A 2D sheet of LuTaS2Se2 (strained -0.5% along both in-plane axes) was studied in rSCAN, where its density of states within about 0.2 eV of the Fermi level equals 0.106 states/eV per atom.
Ti2Nb3N5 in P-6m2 was studied in LDA, where its density of states within about 0.2 eV of the Fermi level equals 0.486 states/eV per atom.
Within LDA, Sr2TiBiSe6 in P4/mmm is found to have a density of states within about 0.2 eV of the Fermi level of 0.478 states/eV per atom.
Au (gold) was studied in PBE, where its density of states within about 0.2 eV of the Fermi level equals 0.291 states/eV per atom, its mean Fermi velocity equals 13.30 10⁵ m/s, its shear modulus (Hill average) equals 18.73 GPa, its Young's modulus (Hill average) equals 53.80 GPa, its elastic constant C11 equals 155.5 GPa and its elastic constant C12 equals 133.5 GPa. Measurements on Au (Fm-3m) find a shear modulus of 27 GPa (polycrystal, pure, annealed), a Young's modulus of 78.5 GPa (fcc, hard-drawn metal), a C11 of 191 GPa (cubic, single crystal, 298 K, adiabatic) and a C12 of 162.98 GPa (single crystal, 296.5 K).
Ru6Ge2Si in P-6 (ε_biax = +1% in the (0001) plane) was studied in r²SCAN, where its density of states within about 0.2 eV of the Fermi level equals 0.722 states/eV per atom.
Within PBE, RhIrO4 in Cmmm (ε_biax = +2% in the (100) plane) is found to have a density of states within about 0.2 eV of the Fermi level of 0.558 states/eV per atom, an energy relative to the unstrained cell of 14.95 meV/atom and a mean in-plane stress, positive in tension of 10.83 GPa.
TaVSe5 in I4mm (at 1.5 GPa) was studied in PBE, where its density of states within about 0.2 eV of the Fermi level equals 0.640 states/eV per atom and its largest spin moment on one atom equals 0.000 μB.
Within PBE, NbReSi in P-62m is found to have a density of states within about 0.2 eV of the Fermi level of 0.696 states/eV per atom.